Crystal  Symmetry  Functional  net magnetization [μB per atom]
InRe3Te4Br2  C2/m  r2SCAN+rVV10  0.00
Ag2SnBr6  P-31m  r2SCAN+rVV10  0.00
TlPbO2Cl  P21/m  hybrid DFT (HSE06)  0.00
Cs4MnPF3  P4/nmm  DFT (r2SCAN)  0.00